With HSE06//r²SCAN+rVV10, we obtain for hydroxylated bixbyite Y2O3(111), with 3.1 bridging OH per nm², after adsorbing 0.5 HF per nm² (1.94 nm² cell) an E_HOMO of the slab's top half (vs. vacuum level) of -5.90 eV and a lowest empty level of the top half of the slab, measured from vacuum of -0.99 eV. With r²SCAN+rVV10, we obtain for zinc blende GaN with Mg on 25% of the cation sites and Ti on 25% of the cation sites (stress-free, one quasi-random Ga24Mg12Ti12N48 cell) an effective coordination number of Ga of 3.9, a mean bond length around Ga of 1.952 Å, an effective coordination number of Ti of 3.9, a mean bond length around Ti of 1.922 Å, an effective coordination number of Mg of 3.9 and a mean bond length around Mg of 2.056 Å. With LDA, we obtain for aluminum and titanium co-doped monoclinic HfO2 (P21/c) on 12.5% and 6.25% of cation sites respectively, with 3.12% of O sites vacant for charge compensation (fully relaxed, single Hf26Al4Ti2O62 SQS) a mean static relative permittivity at constant strain of 17.4, a lowest eigenvalue of the clamped static dielectric tensor of 15.1, a middle principal static relative permittivity at fixed strain of 17.8 and a largest principal static dielectric constant at fixed strain of 19.4. Calculations on the loss of one H atom from adsorbed CH3N(C)CHCH to the Al/Co-terminated CoAl(110) surface, leaving CH3N(C)CHC* and H* with r²SCAN+rVV10//rev-vdW-DF2 (remark: the same calculation in rev-vdW-DF2 missed its lab check; the energy of spin polarization is rev-vdW-DF2's; the program warned about an electronic state; the slab's lower magnetic state isn't used) yield an activation energy from the adsorbed reactant of 0.29 eV. With HSE06 ΔSCF on r²SCAN+rVV10 geometries, we obtain for an I atom (in H2ISi; bonded to Si) of the adsorbed product of the step N-H* + SiH2I2 → N-SiH2I* + HI on β-Si3N4(0001) slab terminated by 6.0 NH2 and 6.0 NH per square nanometer of surface (surface coverage 0.67 nm⁻²) (remark: its lab check passed, but had no case like this; the product may have lower forms) an I 3d5/2 binding energy (referenced to the vacuum level of the adsorbate-free surface, calibrated to one measured line) of 624.49 eV. With HSE06-D3(BJ)//r²SCAN+rVV10, we obtain for the reaction Cl* + aniline → NHPh* + HCl on Cl/Si(100)-(2×1) at one Cl per dimer atom (1.18 nm² surface unit cell) (remark: r2SCAN+rVV10 missed its lab check on barriers; the saddle may be that of another motion) a reaction barrier from the adsorbed state of 0.85 eV and an ETS − E(separated reactants) of 0.43 eV. With r²SCAN + Boltzmann transport, we obtain for hcp Ru (0001) facet carrying one S adatom per cell (surface area per cell: 101 Å²) (remark: this method missed its lab check) a diffuse scattering fraction 1 - p (0 for specular scattering) of 0.376, a surface-scattering contribution to the resistivity–thickness product per surface, thick-film limit of 2.69 μΩ cm nm, a defect cross-section for diffuse scattering of 34.6 Å² and an increase in ρt over the clean surface, normalized to 1 defect per nm² of 2.47 μΩ cm nm. Calculations on the gas-phase reaction MoO2Br2 + Si(OH)(CH3)(OSiH3)2 → MoO(OSi(CH3)(OSiH3)2)(OH)Br2 (second reactant: a molecular model of a silanol beside a methyl; surface modeled: a low-k organosilicate) with ωB97X-D3(BJ) (remark: the new group bends back onto the metal, which a surface may not allow) yield an entropy of reaction at 298 K and 1 bar of -218.3 J/(mol K) and a ZPE contribution to the enthalpy of reaction of 6.5 kJ/mol. Calculations on a layer of adsorbed C2H5 on the Al-terminated γ-TiAl(110) slab (1.37 nm² surface supercell) with rev-vdW-DF2 (remark: the surface itself rearranges; may be far too high, as forms that rebuild the surface were set aside) yield a work function at a coverage of 8.8 per nm² of 4.03 eV and an average QTAIM (Bader) charge per adsorbate at 8.8 nm⁻² of -0.78 e. With r²SCAN on r²SCAN+rVV10 geometries, we obtain for a surface Ru atom (bonded to H, 6 Al and 4 Ru; level with the adsorbate-free surface's top heavy atom) beside intact adsorbed Ru(EtCp)2 on clean (110) surface of RuAl (surface coverage 1.00 nm⁻²) (remark: partly dissociated, with a bond stretched by over 18%; at best metastable, as a reacted form is lower) a Bader atomic charge q(Ru) in the electronic ground state of -1.75 e and a Bader charge on core-ionised Ru, counting the hole's positive charge of -1.57 e. Calculations on lone nickel atom on a free-standing one-layer 1H-MoSe2 membrane with a small pore of two neighbouring missing Se columns with r²SCAN+rVV10 (remark: not checked against measurements; leaving the opening costs more) yield a through-sheet diffusion barrier from where the atom lands of 0.46 eV. With r2SCAN, we obtain for the fcc Rh(111)/C/fcc Rh(111) junction with 3.6 C atoms per nm² (from bottom to top, no twist between close-packed directions, aligned leads) (remark: an idealized interface) an average QTAIM (Bader) charge of the interlayer C atoms of -0.59 e and a minimum C-Rh distance of 2.00 Å. With PBE0-D3(BJ), we obtain for the gas-phase reaction Cr(CO)5(NMe3) → Cr(CO)5 + NMe3 (remark: this method missed its lab check) a bond dissociation enthalpy, ΔH_298 of 123.0 kJ/mol and a reaction entropy at 298 K and 1 bar of 189 J/(mol K). With ωB97M-V/SMD//B3LYP-D4, we obtain for the reaction of the HF2⁻ ion with Si(GeH3)2F-H (a cluster model of SiGe) in water that breaks the Si-H bond (3 additional explicit water molecules, 1 M etchant, associative mechanism) (remark: this method missed its lab check) a ΔG(separated reactants → reactant complex) at 25 °C of 19.1 kJ/mol, a ΔG(INT1, adduct) at 25 °C relative to separated reactants of 12.0 kJ/mol, a G(TS2) − G(separated reactants) for the Si–F bond-forming and H-transfer step at 25 °C of 52.4 kJ/mol, a G(INT2, adduct) − G(separated reactants) at 25 °C of 45.1 kJ/mol, a Gibbs energy of the third transition state relative to the separated reactants (Si-H breaks and H transfer, 25 °C) of 58.9 kJ/mol and a ΔG of the product complex vs. separated reactants (25 °C) of -91.8 kJ/mol. With r²SCAN ΔSCF on r²SCAN+rVV10 geometries, we obtain for an O atom (bonded to O, In and Zn of the surface) of adsorbed atomic O on clean a-InGaZnO4 slab (surface coverage 0.86 nm⁻²) (remark: its lab check passed, but had no case like this; one small patch, and a learned potential made the glass; a bond of the surface opens; less sure, as electrons probably drifted into a level that the hole pulls down) an O 1s binding energy (referenced to the vacuum level of the adsorbate-free surface, calibrated to one measured line) of 538.05 eV, an O 1s CLS relative to the substrate component of 2.02 eV and a final-state (screening) contribution to the O 1s binding energy shift from the substrate line of 0.10 eV. With RPBE, we obtain for H diffusion along the coincidence interface of Rh(111) with Al-terminated α-Al2O3(0001) (3:1 coincidence cell, rotation angle 30°, Al2O3 strained by -2.2% and -2.2%) (remark: the same calculation in r2SCAN missed its lab check; an idealized interface; the cell's two interfaces act on each other across the thin layer) an activation enthalpy of diffusion in the [-101] direction, including any defect formation enthalpy of 0.23 eV, an activation enthalpy of diffusion in the [1-21] direction, including any defect formation enthalpy of 0.23 eV, an activation energy in the easiest direction minus the bulk value of -0.14 eV and a Qgb − Qv + E_seg (minimum over directions, E_seg < 0 for segregation) of -0.16 eV. With transition-state theory on optB88-vdW//r²SCAN+rVV10, we obtain for the reaction O-H* + MoOF4 → O-MoOF3* + HF on TiN(111), with a full layer of O in the places of the next N, and H on one O in three (0.93 nm² cell, gas at 10 Pa) (remark: r2SCAN+rVV10 missed its lab check on sticking probabilities; crowded by its periodic images; the adsorbed molecule is an ion; with estimated vibrations) an Arrhenius activation energy for reaction from the adsorbed state (250 °C) of 0.31 eV and a log10(k/s⁻¹) from the adsorbed state at 250 °C of 9.3. With rev-vdW-DF2//r²SCAN+rVV10, we obtain for the reaction [C2H3O2]* + MoF6 → F* + [C2H3O2]MoF5 at a full inhibitor layer of acetic acid (bound by AcOH + OH* → C2H3O2* + H2O; 3.4 per nm²) on amorphous SiO2 with 4.1 OH per nm² (1.45 nm² cell) (remark: not checked against measurements; an unconfirmed saddle; one patch of a glass that a learned potential made; the slab has a lower form) an ETS − E(separated reactants) of 1.06 eV and a reaction barrier from the adsorbed state of 1.30 eV. Calculations on the band of the wag of SiH2 bonded to two Ge (mixed with the bend of SiH bonded to Cl and two Ge; one mode per cell) at the reacting site before the step Cl* + H* → HCl(g) (with both atoms from the first of two neighbouring top atoms that aren't dimerised (SiH-Cl and SiH-H); each site atom also has an outer H) on otherwise H-covered Ge(001)-2×1, with its top layer of Si (2.6 nm² supercell) with rev-vdW-DF2 yield a wave number (harmonic) of 614 cm^-1. Calculations on the gas-phase dissociative electron attachment e⁻ + Al(nPr)Cl → AlCl⁻ + nPr with B2GP-PLYP-D3(BJ)//ωB97X-D3(BJ) (remark: not checked against measurements) yield a minimum energy thermochemically required for the reaction at 0 K of 1.18 eV. Calculations on the second transition state in the aqueous cleavage of the Si-N bond of Si(NH2)3-NHSi(NH2)3 (a cluster model of silicon nitride) by H3PO4 (3 further explicit waters, etchant at 1 mol/L, associative path; at this point: H transfer) with B3LYP-D4/C-PCM yield a silicon–nitrogen separation along the bond to the leaving group of 1.843 Å and an absolute value of the imaginary frequency of 1003 cm^-1. Calculations on Ta grown pseudomorphically on Os(0001) with PBEsol (remark: the same calculation in r2SCAN+rVV10 missed its lab check on wetting) yield an incremental formation energy per atom of layer 1 vs. unstrained bulk metal (negative values indicate wetting) of -0.02 eV, an energy change per atom on transferring metal from its unstrained bulk to monolayer 2 of 0.22 eV, an energy change per atom on transferring metal from its unstrained bulk to monolayer 3 of 0.36 eV, a formation energy of the first monolayer per unit area, from the bulk metal and the bare substrate of -0.04 J m-2, an Eb per atom at 1 ML vs. free atoms (positive = bound) of 8.95 eV and a burial energy per atom of the first monolayer, below the substrate's top layer of 0.09 eV. Calculations on CH* → C* + H* on Cu(111) with rev-vdW-DF2 yield a TS C···H distance (bond cleavage) of 1.82 Å, a magnitude of the imaginary frequency at the transition state in the rigid-slab approximation of 861 cm^-1, a Q_ads^TS (Bader, net) of -0.68 e and a ZPE correction to the forward barrier of -0.14 eV. Calculations on Ga substituting for Zr at the I2 intrinsic stacking fault on (0001) in Zr in P6_3/mmc with RPBE on r²SCAN geometries (remark: not checked against measurements) yield a segregation energy at the site closest to the fault plane (negative = bound) of -0.213 eV.